crystal, space group, case, method, remark, result
B-Ta2O5, -, "silicon substitutional on oxygen (Si(O)), Wyckoff site 4e with 2 Ta neighbors at an average distance of 1.91 Å, chemical potentials set to those of the pure elements", rev-vdW-DF2 with HSE06 band edges, a lower state may be missing; an unsure finite-size correction; not checked against measurements, ΔHf (EF = E_VBM + Eg/2) -1.03 eV; q minimizing the formation energy E_f(q) at EF = Eg/2 above the VBM 6 e
"H/Si(110) surface, H-covered everywhere but the reaction site", -, "reaction Cl* + H* → HCl(g) (recombinative desorption) at two bonded surface atoms (Ge-Cl and Ge-H), surface cell area 1.25 nm²", transition-state theory on r²SCAN+rVV10, this method missed its lab check on barriers; the products lie above the transition state, base-10 logarithm of the barrier-crossing rate constant in s⁻¹ at 400 °C -1.5; base-10 logarithm of the barrier-crossing rate constant in s⁻¹ at 600 °C 1.9; base-10 logarithm of the barrier-crossing rate constant in s⁻¹ at 800 °C 4.1; base-10 logarithm of the barrier-crossing rate constant in s⁻¹ at 1000 °C 5.6
clean (0001) surface of ruthenium, -, "HfCl4 adsorbed on a full inhibitor layer of butanoic acid (bound by nPrCOOH → C4H7O2* + ½ H2; 6.3 per nm²), 1.57 nm² surface unit cell", r²SCAN+rVV10, -, "shortest Hf–C distance between the molecule and an inhibitor (Hf in the molecule, C in the inhibitor) 3.88 Å; elevation of the precursor's Hf above the highest non-hydrogen atom of the undisturbed layer 3.5 Å; net charge of the adsorbed molecule by Bader charge analysis 0.01 e"
Hf-O bond scission by aqueous HF2⁻ in HfF3-OSi(OH)3 (a model cluster for Hf silicate), -, "explicit solvation by 3 further H2O, 1 mol dm⁻³ etchant, mechanism in which the metal first coordinates the new ligand", ωB97M-V/SMD//B3LYP-D4, "this method missed its lab check; includes the metal's uptake of water; the metal may hold too few waters; forms with a further bridge, which can be much lower, were left out", "electronic energy of the pre-reaction complex with respect to the separated reactants -174.5 kJ mol⁻¹; electronic energy of TS1 (Hf–F bond formation) relative to the isolated reactants -139.5 kJ mol⁻¹; electronic energy of INT1 (scissile bond intact, new group other than water bound to the metal) relative to the isolated reactants -193.8 kJ mol⁻¹; second-step (H transfer) transition-state electronic energy relative to the reactants at infinite separation -176.7 kJ mol⁻¹; electronic energy of the second intermediate (bond intact, new non-water ligand on the metal) relative to separated reactants -181.7 kJ mol⁻¹; electronic energy of the hafnium–oxygen bond cleavage transition state (TS3) referenced to the infinitely separated reactants -154.5 kJ mol⁻¹"
reaction CH2C* → CH2* + C* on Si-terminated TiSi(210) (axes b < c < a), -, -, harmonic transition-state theory on optB88-vdW//rev-vdW-DF2, the same calculation in rev-vdW-DF2 missed its lab check on barriers, log10(kf/s⁻¹) at 200 °C -6.2; log10(kf/s⁻¹) at 300 °C -2.8; log10(kf/s⁻¹) at 400 °C -0.5
Ti(0001) with 0.8 F/nm² on the terrace, -, "etch step *TiF3 + *F → TiF4(g) (the Ti is an adatom, and takes F from the terrace), surface unit cell of 1.19 nm²", r²SCAN+rVV10, not checked against measurements; a higher saddle may lie on the way; r2SCAN+rVV10's magnetism here may be an artefact, "ΔE‡ 0.59 eV; activation energy of the reverse reaction, measured from the adsorbed products 0.14 eV; overall barrier including desorption (largest rise from any state to a later one) 4.14 eV"
clean (100)-oriented TiN surface, -, "tricarbonyl(2,3-dimethylbutadiene)ruthenium adsorbed on a full inhibitor layer of butanal (bound by butanal → C4H7O* + ½ H2; 5.6 per nm²), 1.78 nm² surface unit cell", rev-vdW-DF2//r²SCAN+rVV10, not checked against measurements, E_ads of the molecule (negative = bound) -0.57 eV
a free-standing (111) film of 5 cation layers cut from polar orthorhombic (Pca21) ZrO2, -, "polar axis c, with 2 × (O replaced by 2 F) on each face per 46 Å² cell", LDA on r²SCAN+rVV10 geometries, not checked against measurements; includes the effect of the field from its faces' net charge; it may have no barrier to the lower form; only metastable, "slab excess energy over the bulk crystal and isolated HF and H2O at 0 K, divided by the combined area of both faces 0.000 J/m2; energy measured from bulk monoclinic (P21/c) and reservoirs of free HF and H2O at 0 K 40.2 meV per cation; ΔE per O → 2 F exchange vs. the bare slab (HF in, H2O out, negative if favorable) -2.190 eV"
GaN, -, "antimony substitutional on nitrogen (Sb(N)), spin-polarized, total moment 1 μB at charge state +1 and 0 μB at charge state 0", DD-r²SCAN + one-dimensional multiphonon theory with HSE06 coupling, "from an extrapolated curve; such values missed their lab check badly, and real capture can be far faster", "hole-capture cross section of the 0 charge state at 300 K, direct multiphonon process 8.1e-17 cm²"
monoclinic HfO2, P2_1/c, "defect pair of a fluorine substitutional on oxygen and a fluorine substitutional on oxygen (F(O)–F(O)), charge -1, spin 1/2, on the O site with 3 Hf at a mean 2.08 Å and the O site with 3 Hf at a mean 2.08 Å, about C1 symmetry, nucleus: O with 4 Hf at 2.13 to 2.19 Å, 2.18 Å from the atom with the most spin", DFT-HSE06, "the sign means little, as η is near 1", ¹⁷O quadrupole coupling constant -1.08 MHz; EFG asymmetry parameter η 0.95
AlH(CH3)2F on Al/Ir-terminated IrAl(110), -, -, r²SCAN+rVV10//rev-vdW-DF2, "the same calculation in rev-vdW-DF2 missed its lab check; a bond is so stretched that an adsorbate may be little more than its pieces; some starts fell apart, so it may be short-lived", "formation energy (reference phases: Al(s), CH4(g), HF(g), H2(g)) -3.11 eV"
a-InZnO (In:Zn = 1:3), -, "In atom (neighbours O at 2.14, 2.17, 2.17, 2.23, 2.30 and 2.35 Å; nearest metal Zn at 3.06 Å; 4.6 Å from the defect) at an O vacancy (charge +1; the missing O was bonded to 1 In and 3 Zn; nearest metals Zn at 1.9 Å, Zn at 1.9 Å, Zn at 2.5 Å, In at 2.6 Å and In at 3.3 Å)", DFT-r2SCAN, a learned potential made the glass; it may ionize in a larger cell; this form is never the stable one in HSE06, s contribution to the local spin moment in the PAW sphere 0.003 electrons; l = 1 projected spin population in the atom's PAW augmentation sphere 0.000 electrons; nd↑ − nd↓ in the atom's PAW sphere 0.000 electrons
Mo(CH2CHCH2)Cp(CO)2 adsorbed on Mo(110) precovered with 1.7 CH2CHCH2 per nm², -, 1.75 nm² cell, r²SCAN+rVV10//rev-vdW-DF2, the same calculation in rev-vdW-DF2 missed its lab check on clean surfaces; an adsorbed state may be short-lived; it may split as it lands, "E_ads − E_ads(clean surface), positive if weaker 0.44 eV"
"O–Si bond cleavage in adsorbed SiO, leaving O* and Si*, on tetragonal MoSi2(112) with Si termination", -, -, RPBE//rev-vdW-DF2, the surface itself rearranges, "forward barrier Ea,fwd, referenced to the adsorbed reactant 0.95 eV"
cubic NiAl, Pm-3m, "step running parallel to [011] on Al-terminated (100) terraces, unreconstructed, one layer high, from the vicinal (6 -1 1) surface with terraces 12.2 Å wide, second lowest-energy edge termination in PBEsol at midway chemical potentials, whose least coordinated atom is Al with 6 neighbours, stoichiometric", LDA on rescaled PBEsol geometries, such dipoles came out smaller than the few measured ones, step dipole per period along the edge (positive values lower the work function) 0.070 D
NH(ads) + O(ads) → OH(ads) + N(ads) on Si-terminated NbSi2(10-12), -, -, rev-vdW-DF2, not checked against measurements; the surface itself rearranges, "surface reaction energy ΔE, each adsorbate in its own cell 0.83 eV"